When Cs2NaZnF6 (Fm-3m) is calculated with r2SCAN+SOC, the volume per atom is 16 Å³ per atom.